Calculated properties

We ran RPBE on intergranular diffusion of S along the Σ5 (210)[001] symmetrical tilt boundary in fcc Rh (remark: the same calculation in r2SCAN missed its lab check) and found that its energy of the segregated solute minus that at its most stable site in bulk Rh is -1.65 eV.